Simulation summary

gas-phase dissociative ionization e⁻ + GaMe3(py) → GaMe2(py)⁺ + CH3 + 2 e⁻, py: pyridine by ωB97M-V//ωB97X-D3(BJ) (remark: not checked against measurements) => thermochemical threshold energy at 0 K 7.81 eV